Calculated properties

vapor-phase conversion of Pt(CH₃)₂ and N₂O to PtO(CH₃)₂ and N₂ via oxygen transfer / ωB97X-D3(BJ) / Pt-O distance (new bond in the first product) 1.73 Å / Pt-O Mayer bond order (new bond in the first product) 1.66 / Hirshfeld charge on the Pt in the first product 0.48 e
gas-phase protolysis Pt(MeCp)(CH3)3 + CH3OH → Pt(CH3O)(MeCp)(CH3)2 + CH4 / ωB97X-D3(BJ) / Pt-O distance (new bond in the first product) 2.00 Å / Pt-O Mayer bond order (new bond in the first product) 0.70 / Hirshfeld charge on the Pt in the first product 0.55 e / H-C distance (new bond in the second product) 1.10 Å / H-C Mayer bond order (new bond in the second product) 1.00
gaseous PtOCl2, name: dichlorooxoplatinum / ωB97X-D3(BJ) (remark: a ground state's spin is unsure) / Pt-O distance 1.717 Å / Pt-Cl distance (center to ligand) 2.229 Å / Cl-Pt-Cl angle 148 degrees / Cl-Pt-O angle 106 degrees
gaseous Pt(thd)2, thd: 2,2,6,6-tetramethyl-3,5-heptanedionato / PBE0-D3(BJ) / Pt-O distance (centre to ligand) 1.971 Å / intrinsic atomic orbital charge on the central Pt 0.84 e / Bader charge on the central Pt 1.01 e
gaseous PtO⁺, quartet, cation of: platinum monoxide / ωB97X-D3(BJ) / Pt-O distance 1.730 Å
gaseous Pt(OAc)2, name: bis(acetato)platinum / ωB97X-D3(BJ) / Pt-O distance (center to ligand) 2.048 Å / smallest O-Pt-O angle 63 degrees / largest O-Pt-O angle 180 degrees
gas-phase ligand exchange Pt(acac)2 + Al(CH3)3 → Pt(acac)(CH3) + Al(acac)(CH3)2, acac: acetylacetonate / ωB97X-D3(BJ) / Pt-O distance (reacting bond in the first reactant) 1.99 Å / Pt-O Mayer bond order (reacting bond in the first reactant) 1.21 / Hirshfeld charge on the Pt in the first reactant 0.34 e / Al-C distance (reacting bond in the second reactant) 1.96 Å / Al-C Mayer bond order (reacting bond in the second reactant) 1.05 / Hirshfeld charge on the Al in the second reactant 0.59 e
gas-phase protolysis Pt(MeCp)(CH3)3 + HCOOH → Pt(HCOO)(CH3)3 + MeCpH, MeCpH: 1-methylcyclopentadiene / ωB97X-D3(BJ) / Pt-O distance (new bond in the first product) 2.23 Å / Pt-O Mayer bond order (new bond in the first product) 0.62 / Hirshfeld charge on the Pt in the first product 0.57 e / H-C distance (new bond in the second product) 1.11 Å / H-C Mayer bond order (new bond in the second product) 0.92